Computed values

α-cristobalite SiO2(101) with 4.9 single silanols per nm², surface O atom (bonded to H and Si, and to B of the adsorbate; donating an H bond to O; level with the adsorbate-free surface's top heavy atom) beside intact adsorbed BH3, coverage 0.61 per nm² by HSE06 ΔSCF on r²SCAN+rVV10 geometries (remark: its lab check passed, but had no case like this) => O 1s core-level binding energy (CLBE, from the surface's pre-adsorption vacuum level, aligned to one measured peak) 539.86 eV, O 1s relative binding energy (substrate line set to zero) 1.91 eV